{"compound": "Si: the Si(001) surface with 4 Cl and 2 Si added, structure 27499b", "method": "DFT (r2SCAN)", "energy relative to the initial configuration [eV]": -0.84}